Relaxed structures from a DFT study of Mo on Sc's site in ScAl7N8 (Cm)

They can include metastable forms and reference structures, such as a clean host or a free molecule. Learned potentials proposed many of the starting structures, and made any amorphous part.

A periodic cell (Al28MoN32Sc3, charge +2, net moment 1 μB), relaxed in DD-RSH-CAM:
64
Lattice="-5.0116 6.3218 5.4805 5.0116 6.3218 -5.4805 -5.0257 6.3218 -5.484" pbc="T T T"
Mo -0.029 12.643 -10.94
Al 0.043 11.06 -8.185
N -0.626 9.506 -7.446
Al -2.509 9.491 -7.344
Al -2.451 12.643 -7.312
N -0.528 12.643 -7.313
N -3.105 6.321 -5.476
Al 0.019 6.321 -5.466
N 1.981 6.321 -5.467
Al -4.951 9.526 -5.509
N -3.02 9.487 -5.479
Sc -0.022 9.492 -5.493
N 2.062 9.467 -5.481
N -2.965 12.643 -5.493
Al -4.951 15.759 -5.509
N -3.02 15.799 -5.478
N -5.545 7.913 -4.592
Al 2.498 7.909 -4.55
N -5.544 17.372 -4.592
N -0.606 7.807 -4.521
Al -2.472 7.925 -4.517
N -5.598 10.948 -4.506
Al -2.466 11.093 -4.538
N -0.581 11.163 -4.473
Al -2.466 14.193 -4.538
N -5.598 14.338 -4.506
Al 0.026 4.773 -2.753
Al 0.026 7.869 -2.753
N -3.082 4.725 -2.729
N 1.948 4.757 -2.749
Al -4.969 7.904 -2.704
N -3.082 7.917 -2.729
N 1.948 7.885 -2.749
Al -4.989 11.034 -2.746
Al 0.053 11.047 -2.739
N -3.073 11.057 -2.724
N -3.073 14.229 -2.724
Al -4.989 14.252 -2.746
N -5.638 9.458 -1.965
N -0.616 6.321 -1.938
Al -7.521 9.473 -1.863
Al -7.465 12.643 -1.872
Al -2.435 3.153 -1.827
N -0.517 3.167 -1.838
Al -2.497 6.321 -1.843
Al -2.435 9.489 -1.827
N -0.517 9.475 -1.838
N -5.56 12.643 -1.826
Al -2.562 12.643 -1.837
N -0.601 12.643 -1.803
Al -4.97 6.321 0.04
N -3.016 6.321 0.012
Sc -0.008 6.321 -0.001
Sc -5.034 9.471 -0.013
N -2.95 9.497 0
Al -2.456 4.719 0.935
Al -2.456 7.923 0.935
Al -2.514 11.055 0.931
N -5.592 7.801 1.007
Al -7.483 11.039 0.964
N -5.618 11.157 0.959
Al -4.958 7.917 2.742
N -3.069 4.753 2.755
N -3.069 7.889 2.755

A periodic cell (Al28MoN32Sc3, charge +1, net moment 2 μB), relaxed in DD-RSH-CAM with forces of up to 0.19 eV/Å left:
64
Lattice="-5.0116 6.3218 5.4805 5.0116 6.3218 -5.4805 -5.0257 6.3218 -5.484" pbc="T T T"
Al 0.042 11.054 -8.199
N -0.628 9.499 -7.43
Al -2.512 9.489 -7.331
Al -2.446 12.643 -7.306
N -0.526 12.643 -7.305
N -3.055 6.322 -5.481
Al 0.038 6.322 -5.455
N 2.028 6.322 -5.465
Mo 4.937 6.323 -5.479
Al -4.966 9.497 -5.473
N -3.028 9.486 -5.47
Sc -0.024 9.486 -5.486
N 2.052 9.478 -5.481
N -2.963 12.644 -5.483
Al -4.966 15.79 -5.473
N -3.028 15.8 -5.471
N -0.6 7.803 -4.509
Al -2.486 7.892 -4.534
Al 2.528 7.93 -4.531
N -5.582 7.953 -4.524
N -5.601 10.957 -4.501
Al -2.467 11.084 -4.537
N -0.583 11.156 -4.479
Al -2.466 14.203 -4.536
N -5.6 14.329 -4.501
N -5.582 17.335 -4.524
N -3.075 4.727 -2.723
Al 0.021 4.768 -2.742
N 1.937 4.757 -2.732
Al -4.969 7.911 -2.719
N -3.075 7.917 -2.722
Al 0.021 7.874 -2.742
N 1.937 7.886 -2.731
Al -4.995 11.036 -2.739
N -3.079 11.053 -2.723
Al 0.051 11.06 -2.738
N -3.079 14.233 -2.723
Al -4.995 14.251 -2.739
N -0.62 6.321 -1.93
Al -7.523 9.476 -1.851
N -5.639 9.466 -1.948
Al -2.535 12.643 -1.855
N -0.601 12.643 -1.881
Al -2.435 3.158 -1.824
N -0.517 3.16 -1.825
Al -2.503 6.322 -1.84
Al -2.434 9.485 -1.823
N -0.516 9.482 -1.825
Al -7.469 12.643 -1.836
N -5.547 12.643 -1.817
Al -4.979 6.32 0.038
N -3.024 6.321 0.018
Sc -0.006 6.321 0.003
Sc -5.036 9.479 -0.004
N -2.96 9.486 0.001
Al -2.459 4.723 0.941
Al -2.458 7.919 0.941
Al -2.484 11.035 0.949
Al -7.498 11.073 0.946
N -5.594 7.807 1.001
N -5.611 11.162 0.971
Al -4.96 7.905 2.743
N -3.067 4.751 2.757
N -3.066 7.892 2.757

A periodic cell (Al28MoN32Sc3, net moment 3 μB), relaxed in DD-RSH-CAM:
64
Lattice="-5.0116 6.3218 5.4805 5.0116 6.3218 -5.4805 -5.0257 6.3218 -5.484" pbc="T T T"
Al 0.035 11.049 -8.221
N -0.619 9.485 -7.418
Al -2.502 9.484 -7.333
Al -2.435 12.64 -7.303
N -0.519 12.639 -7.291
Al 0.037 6.32 -5.456
N 1.999 6.322 -5.467
Al -4.965 9.442 -5.482
N -3.01 9.487 -5.469
Sc -0.01 9.485 -5.485
N 2.059 9.476 -5.477
Sc -5.017 12.632 -5.484
N -2.949 12.644 -5.479
N -3.022 15.799 -5.464
Al -4.976 15.813 -5.45
N -0.578 7.81 -4.499
Al -2.46 7.892 -4.543
Al 2.533 7.914 -4.527
N -5.616 7.988 -4.47
N -5.588 10.951 -4.509
Al -2.458 11.081 -4.538
N -0.575 11.154 -4.491
Al -2.448 14.206 -4.532
N -5.586 14.311 -4.505
N -5.569 17.311 -4.498
N -3.071 4.726 -2.721
Al 0.034 4.771 -2.741
N 1.949 4.758 -2.731
Al -4.98 7.909 -2.711
N -3.073 7.913 -2.73
Al 0.032 7.879 -2.733
N 1.941 7.887 -2.717
Al -4.987 11.028 -2.746
N -3.078 11.043 -2.73
Al 0.043 11.059 -2.741
Al -4.984 14.247 -2.742
N -3.074 14.234 -2.725
N -0.634 12.628 -1.955
N -0.616 6.325 -1.931
N -5.635 9.474 -1.929
Al -2.433 3.161 -1.824
N -0.525 3.182 -1.836
Al -2.5 6.318 -1.843
Al -7.519 9.479 -1.839
Al -2.427 9.482 -1.827
N -0.513 9.478 -1.824
N -5.531 12.638 -1.828
Al -2.529 12.636 -1.849
Al -7.446 12.651 -1.839
Mo 0.039 0.117 -0.08
Al -4.971 6.328 0.044
N -3.013 6.318 0.017
Sc -5.007 9.483 0.007
N -2.937 9.49 -0.003
N -7.965 12.629 -0.001
Al -2.443 4.717 0.941
Al -2.442 7.921 0.936
Al -2.422 11.053 0.941
N -5.576 7.819 1.004
Al -7.481 11.064 0.952
N -5.596 11.158 0.978
N -3.046 7.891 2.744
N -3.062 4.754 2.759
Al -4.955 7.89 2.787

A periodic cell (Al28MoN32Sc3, charge -1), relaxed in DD-RSH-CAM:
64
Lattice="-5.0116 6.3218 5.4805 5.0116 6.3218 -5.4805 -5.0257 6.3218 -5.484" pbc="T T T"
Al 0.069 11.033 -8.208
N -0.612 9.48 -7.404
Al -2.495 9.49 -7.332
Al -2.417 12.644 -7.327
N -0.502 12.643 -7.31
N -3.076 6.321 -5.474
Al 0.042 6.321 -5.454
N 1.993 6.321 -5.479
Mo 4.596 6.322 -5.476
Al -4.939 9.494 -5.456
N -3.003 9.497 -5.475
Sc 0 9.464 -5.474
N 2.069 9.479 -5.483
Sc -4.99 12.643 -5.49
N -2.923 12.644 -5.489
Al -4.94 15.793 -5.456
N -3.004 15.789 -5.475
Al -2.518 7.85 -4.559
N -0.604 7.801 -4.497
Al 2.616 7.914 -4.54
N -5.563 8.082 -4.451
N -5.583 10.988 -4.504
Al -2.439 11.079 -4.536
N -0.557 11.145 -4.501
Al -2.439 14.208 -4.536
N -5.583 14.298 -4.504
N -5.564 17.205 -4.451
N -3.046 4.725 -2.71
Al 0.034 4.764 -2.744
N 1.948 4.759 -2.732
Al -4.942 7.931 -2.728
N -3.046 7.918 -2.71
Al 0.035 7.879 -2.745
N 1.949 7.884 -2.732
Al -4.988 11.046 -2.735
N -3.076 11.046 -2.732
Al 0.072 11.083 -2.736
Al -4.988 14.241 -2.735
N -3.076 14.24 -2.732
N -0.622 12.643 -2.022
N -0.604 6.322 -1.929
Al -7.506 9.475 -1.851
N -5.623 9.484 -1.924
Al -2.483 12.643 -1.855
Al -2.416 3.151 -1.82
N -0.499 3.158 -1.825
Al -2.487 6.322 -1.84
Al -2.416 9.492 -1.82
N -0.499 9.485 -1.825
Al -7.504 12.643 -1.776
N -5.556 12.644 -1.818
Al -4.964 6.321 0.03
N -3.012 6.322 0.018
Sc -5.012 9.501 0.007
N -2.943 9.486 -0.003
Al -2.439 4.72 0.939
Al -2.439 7.923 0.94
Al -7.53 11.114 0.922
Al -2.396 11.05 0.94
N -5.569 7.819 0.98
N -5.616 11.164 0.984
N -3.042 4.746 2.749
Al -4.94 7.882 2.745
N -3.043 7.896 2.75

A periodic cell (Al28MoN32Sc3, charge -3, net moment 4 μB), relaxed in DD-RSH-CAM with forces of up to 0.13 eV/Å left:
64
Lattice="-5.0116 6.3218 5.4805 5.0116 6.3218 -5.4805 -5.0257 6.3218 -5.484" pbc="T T T"
Al -0.005 11.097 -8.249
N -0.623 9.498 -7.409
Al -2.503 9.495 -7.32
Al -2.451 12.645 -7.266
N -0.538 12.644 -7.227
Al -0.215 6.322 -5.451
N 1.803 6.322 -5.453
Al -4.961 9.281 -5.466
Sc -0.041 9.51 -5.459
N 2.017 9.47 -5.485
Sc -5.033 12.642 -5.462
Al -4.967 15.996 -5.464
N -2.969 9.535 -5.45
N -2.961 12.647 -5.439
N -2.977 15.761 -5.449
Al -2.486 7.903 -4.545
Al 2.486 7.861 -4.533
N -5.572 10.914 -4.545
Al -2.441 11.099 -4.496
Al -2.442 14.194 -4.496
N -5.573 14.369 -4.544
N -0.575 7.874 -4.438
N -5.738 7.952 -4.431
N -0.557 11.169 -4.427
N -5.729 17.337 -4.435
Al -5.018 7.87 -2.769
Al -4.997 11.011 -2.772
Al -4.997 14.276 -2.771
N -3.09 4.723 -2.709
Al 0.014 4.751 -2.696
N 1.908 4.771 -2.675
N -3.091 7.923 -2.709
Al 0.011 7.895 -2.697
N 1.904 7.876 -2.673
N -3.102 11.037 -2.716
N -3.102 14.253 -2.716
Al 0.044 11.12 -2.606
N -0.642 6.323 -1.908
N -5.636 9.469 -1.926
Al -7.438 12.644 -1.886
N -5.518 12.644 -1.939
N -0.75 12.646 -1.923
Al -2.452 3.156 -1.81
N -0.549 3.171 -1.809
Al -2.523 6.323 -1.847
Al -7.515 9.474 -1.839
Al -2.452 9.49 -1.812
N -0.549 9.477 -1.809
Al -2.579 12.645 -1.778
Mo -9.601 12.652 -0.121
N -3.001 6.322 0.023
Sc -5.047 9.458 0.022
N -2.99 9.497 -0.005
N -7.474 12.639 -0.035
Al -4.963 6.324 0.095
Al -2.427 4.68 0.922
Al -2.426 7.963 0.922
Al -7.489 11.061 0.942
Al -2.519 11.107 0.946
N -5.582 11.092 1.043
N -5.569 7.801 1.054
N -3.037 4.728 2.713
N -3.035 7.918 2.712
Al -4.967 7.851 2.877

A periodic cell (Al28MoN32Sc3, charge -1, net moment 2 μB), relaxed in DD-RSH-CAM with forces of up to 0.17 eV/Å left:
64
Lattice="-5.0116 6.3218 5.4805 5.0116 6.3218 -5.4805 -5.0257 6.3218 -5.484" pbc="T T T"
Al 0.054 11.059 -8.192
N -0.616 9.485 -7.394
Al -2.498 9.487 -7.323
Al -2.422 12.643 -7.301
N -0.51 12.643 -7.266
Al 0.04 6.322 -5.45
N 2.036 6.322 -5.474
N -3.015 9.482 -5.467
Sc 0.008 9.456 -5.474
N 2.08 9.472 -5.482
Sc -5 12.644 -5.476
N -2.933 12.643 -5.471
N -3.014 15.806 -5.467
Al -4.96 9.426 -5.442
Al -4.96 15.86 -5.443
Al -2.512 7.851 -4.552
N -0.596 7.799 -4.489
Al 2.614 7.921 -4.526
N -5.582 10.965 -4.513
Al -2.444 11.066 -4.538
N -0.559 11.127 -4.506
Al -2.445 14.22 -4.538
N -5.582 14.322 -4.512
N -5.57 8 -4.415
N -5.571 17.285 -4.415
N -3.054 4.729 -2.703
Al 0.031 4.769 -2.733
N 1.942 4.761 -2.718
Al -4.958 7.905 -2.711
N -3.054 7.914 -2.704
Al 0.031 7.874 -2.732
N 1.942 7.881 -2.718
Al -4.999 11.026 -2.745
N -3.093 11.037 -2.739
Al 0.067 11.057 -2.737
N -3.093 14.25 -2.74
Al -4.999 14.26 -2.745
N -0.671 12.644 -2.109
N -0.605 6.321 -1.914
N -5.629 9.48 -1.914
Al -2.543 12.643 -1.891
Al -2.416 3.155 -1.825
N -0.506 3.169 -1.823
Al -2.488 6.322 -1.836
Al -7.511 9.477 -1.842
Al -2.417 9.488 -1.825
N -0.507 9.474 -1.823
Al -7.48 12.644 -1.797
N -5.53 12.643 -1.826
Mo -0.243 12.642 -0.199
N -3.007 6.321 0.025
Sc -5.003 9.509 0.006
N -2.932 9.493 -0.002
N -8.022 12.644 -0.012
Al -4.969 6.322 0.052
Al -2.433 4.716 0.939
Al -2.433 7.927 0.938
Al -7.523 11.114 0.929
N -5.571 7.838 0.975
Al -2.398 11.044 0.955
N -5.607 11.166 0.99
N -3.043 4.746 2.743
Al -4.944 7.908 2.743
N -3.043 7.898 2.742

A periodic cell (Al28MoN32Sc3, charge -1, net moment 4 μB), relaxed in DD-RSH-CAM with forces of up to 0.12 eV/Å left:
64
Lattice="-5.0116 6.3218 5.4805 5.0116 6.3218 -5.4805 -5.0257 6.3218 -5.484" pbc="T T T"
Al 0.029 11.058 -8.208
N -0.621 9.481 -7.399
Al -2.505 9.48 -7.321
Al -2.431 12.643 -7.296
N -0.522 12.643 -7.273
Al 0.03 6.322 -5.461
N 2.007 6.321 -5.472
Al -4.979 9.421 -5.46
N -3.017 9.482 -5.462
Sc 0.004 9.477 -5.475
N 2.067 9.476 -5.485
Sc -5.009 12.643 -5.485
N -2.941 12.643 -5.47
N -3.017 15.805 -5.462
Al -4.978 15.865 -5.46
N -0.573 7.807 -4.494
Al -2.466 7.88 -4.541
Al 2.573 7.914 -4.524
N -5.584 10.965 -4.518
Al -2.448 11.072 -4.534
N -0.566 11.137 -4.492
Al -2.448 14.214 -4.534
N -5.584 14.321 -4.518
N -5.616 8.016 -4.435
N -5.616 17.27 -4.434
Al -4.992 11.03 -2.75
Al -4.992 14.257 -2.75
N -3.071 4.73 -2.723
Al 0.031 4.765 -2.733
N 1.939 4.759 -2.711
Al -4.983 7.906 -2.728
N -3.071 7.913 -2.723
Al 0.031 7.878 -2.733
N 1.939 7.884 -2.711
N -3.087 11.037 -2.733
Al 0.05 11.078 -2.702
N -3.087 14.25 -2.733
N -0.676 12.644 -2.062
N -0.619 6.321 -1.928
N -5.633 9.484 -1.919
Al -2.528 12.643 -1.868
Al -2.431 3.162 -1.828
N -0.526 3.178 -1.831
Al -2.502 6.322 -1.844
Al -7.516 9.484 -1.841
Al -2.431 9.48 -1.828
N -0.526 9.465 -1.831
Al -7.453 12.643 -1.827
N -5.526 12.643 -1.84
N -3.014 6.321 0.016
Sc -5.007 9.488 0.005
N -2.944 9.489 -0.005
N -7.898 12.643 -0.004
Al -4.975 6.322 0.056
Al -2.438 4.717 0.934
Al -2.438 7.926 0.934
Al -7.477 11.085 0.94
N -5.577 7.828 0.988
Al -2.439 11.05 0.956
N -5.584 11.157 0.987
N -3.045 4.75 2.741
N -3.045 7.893 2.741
Al -4.962 7.887 2.778
Mo -4.966 6.32 5.35

A periodic cell (Al28MoN32Sc3, charge -3), relaxed in DD-RSH-CAM with forces of up to 0.13 eV/Å left:
64
Lattice="-5.0116 6.3218 5.4805 5.0116 6.3218 -5.4805 -5.0257 6.3218 -5.484" pbc="T T T"
Al 0.014 11.116 -8.296
N -0.633 9.511 -7.429
Al -2.512 9.5 -7.33
Al -2.45 12.645 -7.279
Al -2.511 15.79 -7.329
N -0.537 12.645 -7.25
Mo -4.291 6.321 -5.472
Al -0.247 6.323 -5.453
N 1.779 6.323 -5.454
Al -4.984 9.328 -5.452
N -3.001 9.549 -5.455
Sc -0.046 9.513 -5.471
N 2.013 9.454 -5.476
Sc -5.041 12.644 -5.461
N -2.971 12.645 -5.451
N -3.002 15.742 -5.455
Al -4.985 15.959 -5.45
Al 2.509 7.847 -4.551
N -5.699 7.913 -4.507
Al -2.507 7.947 -4.486
N -5.593 10.922 -4.539
Al -2.453 11.105 -4.498
Al -2.454 14.185 -4.498
N -5.594 14.366 -4.539
N -5.699 17.375 -4.507
N -0.603 7.887 -4.435
N -0.572 11.173 -4.43
Al -4.997 7.851 -2.816
Al -5.002 11.014 -2.767
Al -5.003 14.275 -2.767
Al 0.016 4.741 -2.702
N 1.912 4.774 -2.692
Al 0.016 7.904 -2.702
N 1.912 7.872 -2.692
N -3.103 11.049 -2.713
N -3.104 14.241 -2.713
N -3.075 4.69 -2.646
N -3.075 7.957 -2.645
Al 0.026 11.147 -2.603
N -5.548 12.644 -1.951
N -0.634 6.323 -1.911
N -5.643 9.457 -1.948
Al -7.47 12.645 -1.946
Al -2.446 3.131 -1.788
N -0.534 3.15 -1.799
Al -2.521 6.323 -1.839
Al -2.445 9.515 -1.788
N -0.533 9.497 -1.799
Al -2.551 12.645 -1.76
N -0.718 12.645 -1.835
N -7.422 12.644 -0.051
N -3.013 6.322 0.028
Sc -5.056 9.454 0.01
N -2.998 9.514 0.004
Al -4.975 6.324 0.078
Al -2.449 4.677 0.916
Al -2.45 7.968 0.915
Al -2.502 11.12 0.929
Al -7.517 11.022 0.994
N -5.614 11.08 1.046
N -5.584 7.795 1.051
N -3.061 4.712 2.695
N -3.06 7.934 2.694
Al -4.985 7.821 2.879

A periodic cell (Al28MoN32Sc3, charge -3, net moment 2 μB), relaxed in DD-RSH-CAM with forces of up to 0.17 eV/Å left:
64
Lattice="-5.0116 6.3218 5.4805 5.0116 6.3218 -5.4805 -5.0257 6.3218 -5.484" pbc="T T T"
Al 0.027 11.108 -8.277
N -0.627 9.503 -7.412
Al -2.511 9.493 -7.322
Al -2.449 12.637 -7.277
N -0.537 12.646 -7.239
Al -0.265 6.332 -5.464
N 1.793 6.325 -5.463
Al -4.992 9.345 -5.451
N -3.017 9.512 -5.451
Sc -0.015 9.506 -5.468
N 2.04 9.455 -5.463
Sc -5.03 12.659 -5.453
N -2.965 15.732 -5.467
Al -4.953 16.006 -5.453
N -2.961 12.631 -5.447
Al 2.509 7.841 -4.546
N -5.692 7.918 -4.484
Al -2.479 7.913 -4.526
N -5.586 10.927 -4.541
Al -2.446 11.082 -4.502
Al -2.442 14.185 -4.502
N -5.583 14.388 -4.543
N -0.58 7.887 -4.432
N -0.562 11.157 -4.437
N -5.78 17.344 -4.446
Al -4.99 7.857 -2.788
Al -4.979 11.013 -2.775
Al -4.984 14.283 -2.774
Al -0.005 4.75 -2.7
N 1.892 4.765 -2.679
N -3.07 7.929 -2.682
Al 0.021 7.9 -2.694
N 1.92 7.868 -2.694
N -3.085 11.038 -2.716
N -3.088 14.244 -2.714
N -3.064 4.696 -2.628
Al 0.036 11.127 -2.605
N -5.633 9.463 -1.955
N -5.507 12.643 -1.97
N -0.631 6.328 -1.897
Al -7.413 12.661 -1.936
N -0.703 12.65 -1.893
Al -2.437 3.137 -1.792
N -0.532 3.147 -1.799
Al -2.515 6.316 -1.825
Al -7.516 9.468 -1.846
Al -2.448 9.494 -1.796
N -0.542 9.484 -1.801
Al -2.542 12.644 -1.771
N -7.447 12.709 -0.12
N -3.005 6.327 0.041
Sc -5.093 9.473 0.013
N -3.027 9.501 -0.002
Al -4.968 6.321 0.082
Mo -9.522 12.565 0.055
Al -2.441 4.688 0.929
Al -2.445 7.975 0.922
Al -7.582 11.101 0.945
Al -2.561 11.109 0.939
N -5.574 7.797 1.04
N -5.631 11.109 1.044
N -3.046 4.736 2.719
N -3.056 7.919 2.713
Al -4.98 7.835 2.851

A periodic cell (Al28MoN32Sc3, charge -3, net moment 4 μB), relaxed in DD-RSH-CAM with forces of up to 0.19 eV/Å left:
64
Lattice="-5.0116 6.3218 5.4805 5.0116 6.3218 -5.4805 -5.0257 6.3218 -5.484" pbc="T T T"
Al 0.017 11.109 -8.292
N -0.626 9.501 -7.406
Al -2.514 9.495 -7.319
Al -2.447 12.63 -7.28
N -0.534 12.654 -7.24
N -2.521 6.458 -5.559
Al -0.25 6.349 -5.46
N 1.799 6.341 -5.469
Sc 0.029 9.506 -5.482
N 2.082 9.465 -5.461
Sc -5.021 12.693 -5.465
N -2.849 15.654 -5.495
Al -4.996 9.418 -5.443
N -3.033 9.507 -5.449
N -2.955 12.608 -5.447
Al -4.887 16.05 -5.431
Al 2.555 7.846 -4.553
Al -2.438 7.948 -4.515
N -5.632 7.979 -4.488
N -5.577 10.976 -4.534
Al -2.443 11.069 -4.507
N -0.555 11.141 -4.453
Al -2.417 14.144 -4.501
N -5.576 14.402 -4.529
N -0.557 7.906 -4.436
N -5.908 17.294 -4.411
Al -4.98 7.876 -2.782
Al -4.969 11.031 -2.766
Al -4.983 14.28 -2.766
Al -0.027 4.755 -2.705
N 1.858 4.762 -2.659
N -3.065 7.921 -2.707
Al 0.038 7.906 -2.7
N 1.942 7.859 -2.714
N -3.072 11.037 -2.715
N -3.076 14.234 -2.71
N -3.059 4.697 -2.64
Al 0.042 11.098 -2.632
N -5.615 9.476 -1.977
N -0.632 6.338 -1.907
Al -7.489 9.448 -1.866
N -5.516 12.647 -1.94
N -0.676 12.635 -1.905
Al -7.422 12.667 -1.896
Al -2.426 3.143 -1.802
N -0.527 3.141 -1.802
Al -2.511 6.314 -1.837
Al -2.451 9.486 -1.78
N -0.534 9.477 -1.792
Al -2.527 12.636 -1.771
N -2.994 6.333 0.037
Sc -5.17 9.458 0.01
N -3.092 9.48 -0.01
Al -4.951 6.312 0.076
Mo -9.706 12.433 0.092
Al -2.428 4.71 0.938
Al -2.449 7.989 0.929
Al -7.625 11.084 0.892
Al -2.658 11.089 0.946
N -5.641 11.131 1.029
N -5.557 7.763 1.054
N -3.042 4.74 2.736
N -3.064 7.914 2.733
Al -4.976 7.835 2.83

A periodic cell (Al28MoN32Sc3, charge -2, net moment 3 μB), relaxed in DD-RSH-CAM with forces of up to 0.11 eV/Å left:
64
Lattice="-5.0116 6.3218 5.4805 5.0116 6.3218 -5.4805 -5.0257 6.3218 -5.484" pbc="T T T"
Al 0.003 11.083 -8.238
N -0.629 9.493 -7.396
Al -2.511 9.49 -7.316
Al -2.448 12.645 -7.275
N -0.538 12.645 -7.247
N 1.853 6.322 -5.453
Al -4.994 9.387 -5.453
Sc -0.014 9.502 -5.461
N 2.043 9.477 -5.477
Sc -5.033 12.652 -5.469
Al -4.985 15.941 -5.462
Al -0.117 6.322 -5.448
N -3.015 9.498 -5.446
N -2.963 12.641 -5.447
N -2.998 15.781 -5.445
Al -2.455 7.901 -4.522
N -0.568 7.854 -4.456
Al 2.518 7.87 -4.54
N -5.683 7.963 -4.477
N -5.59 10.947 -4.521
Al -2.454 11.084 -4.504
Al -2.453 14.199 -4.504
N -5.585 14.354 -4.525
N -0.57 11.157 -4.445
N -5.707 17.304 -4.434
Al -5.009 7.875 -2.771
Al -4.994 11.023 -2.754
Al -4.994 14.272 -2.755
N -3.081 4.72 -2.706
Al 0.023 4.753 -2.707
N 1.916 4.766 -2.681
N -3.087 7.917 -2.713
Al 0.024 7.887 -2.709
N 1.923 7.882 -2.689
N -3.098 11.037 -2.715
N -3.098 14.252 -2.714
Al 0.025 11.112 -2.629
N -0.637 6.321 -1.915
N -5.643 9.469 -1.938
N -5.522 12.646 -1.895
Al -7.429 12.654 -1.869
N -0.723 12.659 -1.942
Al -2.444 3.156 -1.811
N -0.535 3.166 -1.809
Al -2.52 6.321 -1.841
Al -7.525 9.484 -1.836
Al -2.449 9.483 -1.815
N -0.546 9.467 -1.819
Al -2.554 12.646 -1.791
N -3.015 6.325 0.025
Sc -5.037 9.464 0.006
N -2.981 9.491 -0.004
Mo -9.697 12.633 -0.042
N -7.611 12.642 -0.021
Al -4.978 6.322 0.077
Al -2.446 4.705 0.938
Al -2.441 7.952 0.933
Al -2.502 11.09 0.948
N -5.581 7.81 1.025
Al -7.469 11.063 0.959
N -5.579 11.11 1.025
N -3.055 4.751 2.737
N -3.052 7.908 2.732
Al -4.981 7.856 2.827

A periodic cell (Al28MoN32Sc3, charge -2, net moment 5 μB), relaxed in DD-RSH-CAM with forces of up to 0.25 eV/Å left:
64
Lattice="-5.0116 6.3218 5.4805 5.0116 6.3218 -5.4805 -5.0257 6.3218 -5.484" pbc="T T T"
Al 0.01 11.082 -8.246
N -0.628 9.493 -7.405
Al -2.509 9.487 -7.317
Al -2.447 12.645 -7.28
N -0.539 12.646 -7.257
N -2.59 6.33 -5.483
N 1.866 6.324 -5.456
Sc -0.014 9.504 -5.471
N 2.04 9.483 -5.481
Sc -5.029 12.645 -5.472
N -2.959 12.644 -5.451
Al -4.99 15.888 -5.453
Al -0.103 6.324 -5.444
Al -4.99 9.405 -5.45
N -3.015 9.5 -5.45
N -3.011 15.79 -5.448
Al -2.452 7.898 -4.524
N -0.559 7.86 -4.459
Al 2.521 7.886 -4.539
N -5.69 8.028 -4.451
N -5.592 10.96 -4.519
Al -2.452 11.084 -4.505
N -0.57 11.154 -4.456
Al -2.451 14.204 -4.506
N -5.591 14.331 -4.52
N -5.7 17.258 -4.449
Al -5.001 7.889 -2.764
Al -4.997 14.266 -2.752
N -3.077 4.723 -2.711
Al 0.026 4.755 -2.71
N 1.922 4.764 -2.689
N -3.079 7.921 -2.712
Al 0.025 7.888 -2.712
N 1.923 7.881 -2.69
Al -4.998 11.022 -2.75
N -3.103 11.035 -2.716
N -3.1 14.254 -2.716
Al 0.028 11.11 -2.647
N -0.731 12.644 -1.974
N -0.636 6.322 -1.917
N -5.644 9.474 -1.924
N -5.516 12.645 -1.886
Al -2.444 3.16 -1.813
N -0.535 3.172 -1.809
Al -2.522 6.323 -1.84
Al -7.524 9.481 -1.838
Al -2.448 9.485 -1.813
N -0.538 9.471 -1.811
Al -7.438 12.645 -1.841
Al -2.552 12.644 -1.804
N -3.02 6.323 0.027
Sc -5.033 9.466 0.011
N -2.979 9.483 -0.002
Mo -9.768 12.633 -0.012
Al -4.981 6.32 0.069
Al -2.448 4.708 0.941
Al -2.447 7.939 0.94
Al -2.497 11.08 0.942
N -5.58 7.81 1.024
Al -7.465 11.077 0.954
N -5.572 11.111 1.023
N -3.056 4.747 2.741
N -3.055 7.9 2.742
Al -4.983 7.855 2.832

A periodic cell (Al28MoN32Sc3, net moment 1 μB), relaxed in DD-RSH-CAM with forces of up to 0.21 eV/Å left:
64
Lattice="-5.0116 6.3218 5.4805 5.0116 6.3218 -5.4805 -5.0257 6.3218 -5.484" pbc="T T T"
Al 0.062 11.046 -8.19
N -0.612 9.491 -7.41
Al -2.495 9.486 -7.326
Al -2.426 12.645 -7.314
N -0.508 12.645 -7.304
N -3.06 6.321 -5.481
Al 0.052 6.324 -5.454
N 2.058 6.32 -5.466
Al -4.946 9.482 -5.458
N -3.005 9.489 -5.471
Sc -0.007 9.476 -5.473
N 2.064 9.48 -5.486
Sc -5.004 12.643 -5.483
N -2.937 12.644 -5.485
Al -4.944 15.794 -5.463
N -3.007 15.8 -5.47
N -0.593 7.803 -4.503
Al -2.503 7.859 -4.549
Al 2.59 7.936 -4.528
N -5.564 8.007 -4.501
N -5.586 10.972 -4.507
Al -2.447 11.079 -4.538
N -0.565 11.154 -4.487
Al -2.447 14.207 -4.537
N -5.586 14.316 -4.506
N -5.585 17.265 -4.468
N -3.055 4.728 -2.721
Al 0.027 4.768 -2.738
N 1.941 4.755 -2.722
Al -4.954 7.921 -2.743
N -3.058 7.919 -2.717
Al 0.03 7.88 -2.744
N 1.945 7.886 -2.728
Al -4.99 11.039 -2.74
N -3.074 11.05 -2.728
Al 0.067 11.086 -2.732
Al -4.989 14.249 -2.738
N -3.077 14.241 -2.731
N -0.614 12.664 -1.961
N -0.607 6.326 -1.926
Al -7.512 9.481 -1.853
N -5.63 9.473 -1.941
Al -2.507 12.644 -1.87
Al -2.419 3.159 -1.826
N -0.501 3.162 -1.824
Al -2.49 6.325 -1.843
Al -2.422 9.488 -1.824
N -0.504 9.492 -1.821
Al -7.481 12.639 -1.796
N -5.537 12.645 -1.817
Al -4.965 6.323 0.037
N -3.011 6.323 0.016
Sc -5.024 9.487 -0.007
N -2.951 9.482 -0.002
Mo -0.239 12.574 -0.014
Al -2.443 4.722 0.938
Al -2.443 7.919 0.942
Al -7.501 11.107 0.925
N -5.577 7.817 0.989
Al -2.459 11.021 0.959
N -5.595 11.162 0.976
N -3.05 4.754 2.75
Al -4.943 7.9 2.742
N -3.046 7.894 2.754
